Computed values

With DFT (PBE), we obtain for ZnS (F-43m) (on the lattice of ZnSe) an electron effective mass of 0.13 m_e. Experimentally, unstrained ZnS (cubic, F-43m) has an electron mass of 0.34 m_e. With GW (G0W0@PBE), we obtain for zinc-blende AlP (F-43m) a calculated smallest direct gap of 4.162 eV. Experiment gives it a smallest direct gap of 3.56 eV (300 K).